Calculated properties

AlGa4P5 [I-4m2] was studied in HLE16 (remark: doubtful), where its average electron effective mass equals 0.19 mₑ.

C5H4N2Se2 [P21/m] (+1% biaxial strain in the (010) plane) was studied in r2SCAN+rVV10, where its volume equals 12 Å^3/atom.

PdCo2Fe9 [P4/mmm] was studied in r2SCAN meta-GGA, where its single-crystal elastic constant C13 equals 143.9 GPa, its single-crystal elastic constant C33 equals 277.9 GPa, its single-crystal elastic constant C44 equals 122.4 GPa, its highest spin moment of any atom equals 3.033 μ_B, its μ_orb of the most magnetic element equals 0.053 μ_B and its polycrystalline Poisson's ratio ν (Hill average) equals 0.288.

OsCoBa2O6 [P4/mmm] (P4/mmm ordered phase, 67% dissimilar pairs) was studied in MVS, where its DOS within ~0.4 eV of EF equals 0.397 states/eV per atom, its DOS spin polarization near EF equals 11.98 % and its highest spin moment of any atom equals 3.023 μ_B.

Within r2SCAN meta-GGA, CoAuAg4Sn6 [P-3m1] is found to have a density of 8.855 g/cc, an average nearest-neighbor distance of 2.751 Å, a lattice constant a of 4.239 Å, a unit cell dimension c of 16.87 Å and an average distance from the Ag site to its 8 nearest neighbors of 2.864 Å.

Within GGA-PBEsol, GaInZnSe3Te [P1] (-2.4% axial strain in the [100] direction) is found to have a volume of 27 Å^3/atom.

Within optB86b-vdW, InBi3S6 [R3m] (at 1 gigapascals) is found to have a theoretical lowest direct bandgap of 0.783 eV.

Within HSE06 hybrid DFT, TaY3Se7 [Cmcm] is found to have a theoretical electronic band gap of 1.1 eV.

oxammite (C2H10N2O5) (+1.6% isotropic strain within the (100) plane) was studied in rVV10, where its average electron effective mass equals 1.77 mₑ.

GaCr3Mn2S8 [R-3m] was studied in HISS (remark: not the ground state), where its net magnetization equals 1.4 μ_B/atom.

Within GGA-PBEsol, CuCPS [Pm] is found to have a volume of 17 Å^3/atom.

CoSi4O10 [P4/ncc] was studied in HSE06+D3, where its volume equals 13 Å^3/atom.